Compound; Symmetry; Case; Theory; Remark; Result
HfZrO4; Pc; Si on Hf's site, net spin 0 μB at charge 0 and 1 μB at charge -1, in a metastable form at charge -1; r²SCAN; "it has rearranged away from the named sites; this method missed its lab check"; "transition level above valence band (0/-1) 4.43 eV; transition level below conduction band (0/-1) 0.04 eV"
tetragonal ordered In0.5Al0.5P; P-4m2; substitutional Ba on the Al site; r²SCAN with HSE06 band edges + a polaron self-interaction correction; "may be too deep; this method missed its lab check"; "transition level above valence band (0/-1) 0.84 eV; transition level below conduction band (0/-1) 1.43 eV"
cubic ordered In0.25Al0.75As; P-43m; Co in an interstitial position, alloy with ordered site occupancies; G₀W₀@r²SCAN + r²SCAN relaxation energies; "a lower state may be missing; less sure for a partly filled d or f shell; not converged with the cell's size; not checked against measurements"; transition level above valence band (0/-1) 2.13 eV
sapphire (Al2O3); -; Cu in an interstitial position, N↑ − N↓ equivalent to 1 μB at q = +2 and 0 μB at q = +1; DD-r²SCAN; -; "transition level above valence band (+2/+1) 4.16 eV; transition level below conduction band (+2/+1) 5.99 eV"
4H-SiC; P6_3mc; substitutional F on the C site complexed with substitutional vanadium on the Si site, minimum-energy configuration at every charge state; DD-r²SCAN; "its two charges lie on unlike sites or axes; not checked against measurements"; "transition level above valence band (+2/0) 1.65 eV; pressure coefficient of the transition level's height above the valence band (+2/0) 4 meV/GPa; pressure coefficient of the transition level's depth below the conduction band (+2/0) -1 meV/GPa"
YAG (Y3Al5O12); -; Ni in an interstitial position; DD-RSH-CAM; "a lower state may be missing; less sure for a partly filled d or f shell; the host's gap may be too wide; this method missed its lab check"; "transition level above valence band (+3/+2) 1.31 eV; transition level below conduction band (+3/+2) 6.77 eV; transition level above valence band (+2/+1) 5.61 eV; transition level below conduction band (+2/+1) 2.46 eV; transition level above valence band (+1/0) 6.87 eV; transition level below conduction band (+1/0) 1.21 eV"
wurtzite AlN; P63mc; Mo on Al's site, net spin 1 μB at charge +2 and 2 μB at charge +1; HSE06; -; "transition level above valence band (+2/+1) 1.64 eV; transition level below conduction band (+2/+1) 3.96 eV"
tetragonal ordered Ga0.5Al0.5Sb; P-4m2; C in an interstitial position, alloy with ordered site occupancies; DD-RSH-CAM; "a charge may not be stable; a lower state may be missing; spin-orbit coupling matters here, and is left out; this method missed its lab check"; "transition level above valence band (-1/-2) 0.95 eV; transition level below conduction band (-1/-2) 0.21 eV"
amorphous BN (sp²-bonded) containing one interstitial Sb atom; -; mean of per-cell minimum-energy sites; PBEsol on r²SCAN geometries; "not checked against measurements; the glass is a bond-switching model; the guest binds to a flaw of the glass in some cells"; "transition level above valence band (+2/+1) 0.03 eV; transition level above valence band (+1/0) 0.57 eV"
orthorhombic C1 N4 Si2; Aea2; substitutional Ag on the C site; r²SCAN with HSE06 band edges; "less sure for a partly filled d or f shell; the host's gap may be too narrow"; "transition level above valence band (+1/0) 1.24 eV; transition level below conduction band (+1/0) 4.53 eV; transition level above valence band (0/-1) 2.13 eV; transition level below conduction band (0/-1) 3.64 eV"
rhombohedral LaAlO3; -; W in an interstitial position; HSE06; "a lower state may be missing; spin-orbit coupling matters here, and is left out; less sure for a partly filled d or f shell; r2SCAN misplaces the host's 4f levels; the host's gap may be too narrow; this method missed its lab check"; "transition level above valence band (+2/+1) 3.61 eV; transition level below conduction band (+2/+1) 1.87 eV; transition level above valence band (+1/0) 4.24 eV; transition level below conduction band (+1/0) 1.24 eV; transition level above valence band (0/-1) 4.69 eV; transition level below conduction band (0/-1) 0.79 eV"
an extra Sc atom in organosilicate glass (SiCOH) with one methyl group to each Si; -; mean over cells' lowest sites; DD-PBE0 on r²SCAN geometries; "not checked against measurements; the glass is a bond-switching model"; "transition level above valence band (+2/+1) 4.28 eV; transition level above valence band (+1/0) 6.96 eV"
cubic ordered In0.25Al0.75P; P-43m; substitutional Si on the Al site, alloy with ordered site occupancies; r²SCAN with HSE06 band edges + a hydrogenic model with r²SCAN's band mass; "the host's gap may be too narrow; this method missed its lab check"; "transition level above valence band (+1/0) 2.32 eV; transition level below conduction band (+1/0) 0.08 eV"
zincblende GaP; -; substitutional Ta on the Ga site, minimum-energy configuration at every charge state; HSE06; not checked against measurements; "transition level above valence band (+1/0) 0.81 eV; pressure coefficient of the transition level's height above the valence band (+1/0) -8 meV/GPa; pressure coefficient of the transition level's depth below the conduction band (+1/0) -12 meV/GPa"
diamond cubic Si; Fd-3m; Zn on Si's site next to interstitial Cr, in its lowest form at each charge; r²SCAN; -; "transition level above valence band (+1/0) 0.30 eV; pressure coefficient of the transition level's height above the valence band (+1/0) 0 meV/GPa; pressure coefficient of the transition level's depth below the conduction band (+1/0) -18 meV/GPa"
P on Cl's site in free-standing monolayer BiOCl; -; -; rev-vdW-DF2; "the same atoms are lower as another defect; one charge is never the lowest in HSE06 (negative U); such values missed their lab check"; "transition level above valence band (0/-1) 1.68 eV; transition level below conduction band (0/-1) 1.07 eV; transition level relative to the vacuum level (0/-1) -5.98 eV"
cubic ordered Ga0.875Al0.125As; F-43m; K in an interstitial position, alloy with ordered site occupancies; HSE06 + a hydrogenic model with r²SCAN's band mass; "a lower state may be missing; spin-orbit coupling matters here, and is left out; this method missed its lab check"; "transition level above valence band (+1/0) 1.48 eV; transition level below conduction band (+1/0) 0.00 eV"
zircon-type ZrSiO4; -; Co in an interstitial position; G₀W₀@r²SCAN + r²SCAN relaxation energies; "a lower state may be missing; less sure for a partly filled d or f shell; the carriers may be the host's own; a charge may not be stable; the host's gap may be too narrow; not converged with the cell's size; not checked against measurements"; transition level above valence band (-1/-3) 6.68 eV
monoclinic Ga1 In1 O4 Zn1; P2/m; substitutional N on the O site complexed with a Zn monovacancy, cations ordered, O site, first shell of 2 Ga + 2 Zn with mean distance 2.03 Å, m_tot = 0 μB at q = -1 and 1 μB at q = -2, metastable (not lowest-energy) state at q = -1; DD-r²SCAN; "one charge is never the lowest (negative U); a lower electronic state was found"; "transition level above valence band (-1/-2) 1.09 eV; transition level below conduction band (-1/-2) 2.99 eV"
interstitial Fe in a-SiN:H with 20 at.% H; -; mean of per-cell minimum-energy sites; DD-PBE0 on r²SCAN geometries; "not checked against measurements; the glass is a bond-switching model; the guest binds to a flaw of the glass in some cells"; transition level above valence band (+3/+2) 0.10 eV
zinc-blende GaAs; F-43m; C on As's site next to a vacancy of Ga, net spin 1 μB at charge -1 and 2 μB at charge -2, in a metastable form at charge -1; HISS; "may be a broken-symmetry spin state; the pair isn't bound at some charges; this method missed its lab check"; "transition level above valence band (-1/-2) 0.56 eV; transition level below conduction band (-1/-2) 1.16 eV"
monoclinic HfO2; P21/c; Al on Hf's site next to Al on Hf's site, net spin 1 μB at charge -1 and 0 μB at charge -2, in a metastable form at charge -2; HISS; "one charge is never the lowest (negative U); this method missed its lab check"; "transition level above valence band (-1/-2) 1.83 eV; transition level below conduction band (-1/-2) 4.75 eV"
hexagonal La2O3; P-3m1; Zn in an interstitial position; DD-RSH-CAM; "r2SCAN misplaces the host's 4f levels; a lower state may be missing; the host's gap may be too wide; this method missed its lab check"; "transition level above valence band (-3/-4) 5.54 eV; transition level below conduction band (-3/-4) 0.69 eV"
luzonite Ga3AlAs4; P-43m; Si on Ga's site, an ordered alloy; r²SCAN with HSE06 band edges + a hydrogenic model with r²SCAN's band mass; this method missed its lab check; "transition level above valence band (+1/0) 1.66 eV; transition level below conduction band (+1/0) 0.01 eV"
wurtzite CdSe; -; substitutional Re on the Cd site; DD-RSH-CAM; "spin-orbit coupling matters here, and is left out; less sure for a partly filled d or f shell"; "transition level above valence band (+3/+2) 0.38 eV; transition level below conduction band (+3/+2) 1.72 eV; transition level above valence band (+2/+1) 0.74 eV; transition level below conduction band (+2/+1) 1.36 eV; transition level above valence band (+1/0) 1.25 eV; transition level below conduction band (+1/0) 0.86 eV"
manganese substituting for molybdenum next to one hydrogen adatom in free-standing monolayer 2H-MoSe2; -; -; dielectric-dependent range-separated hybrid r²SCAN; "the defect holds the carrier little better than the perfect sheet does; such values missed their lab check"; "transition level above valence band (-1/-2) 2.68 eV; transition level below conduction band (-1/-2) -0.24 eV; transition level relative to the vacuum level (-1/-2) -3.31 eV"
monoclinic ZrO2; P2_1/c; substitutional C on the O site complexed with substitutional Sr on the Zr site, minimum-energy configuration at every charge state; HSE06; "its two charges lie on unlike sites or axes; not checked against measurements"; "transition level above valence band (+2/0) 3.25 eV; pressure coefficient of the transition level's height above the valence band (+2/0) -2 meV/GPa; pressure coefficient of the transition level's depth below the conduction band (+2/0) -1 meV/GPa"
zinc-blende CdTe; F-43m; vacancy of Cd, net spin 1 μB at charge -1 and 0 μB at charge -2; r²SCAN; "one charge is never the lowest (negative U); this method missed its lab check"; "transition level above valence band (-1/-2) 0.32 eV; transition level below conduction band (-1/-2) 0.85 eV"
monoclinic ordered Ga0.125Al0.875N; Cm; Ar in an interstitial position, alloy with ordered site occupancies; DD-RSH-CAM; "the carriers may be the host's own; a lower state may be missing; the guest may have taken a host atom's site; this method missed its lab check"; "transition level above valence band (+4/+3) 0.62 eV; transition level below conduction band (+4/+3) 5.37 eV"
stibnite Sb2S3; Pnma; substitutional Hf on the Sb site, 4c site, 5-fold coordinated by sulfur, average site–S distance 2.70 Å; DD-RSH-CAM; "spin-orbit coupling matters here, and is left out; less sure for a partly filled d or f shell; this method missed its lab check"; "transition level above valence band (+1/-1) 1.44 eV; transition level below conduction band (+1/-1) 0.38 eV"
rutile TiO2; P42/mnm; interstitial Cl; r²SCAN with HSE06 band edges; "a lower state may be missing; an unsure finite-size correction; the host's gap is unsure; the guest may have taken a host atom's site"; "transition level above valence band (+5/+3) 1.36 eV; transition level below conduction band (+5/+3) 2.02 eV"
additional Pt atom in F-doped silica glass (SiOF) with 7% F; -; mean of per-cell minimum-energy sites; r²SCAN+rVV10 on r²SCAN geometries; "not checked against measurements; the glass is a bond-switching model"; "transition level above valence band (+2/+1) 0.96 eV; transition level above valence band (+1/0) 2.30 eV; transition level above valence band (0/-1) 4.94 eV"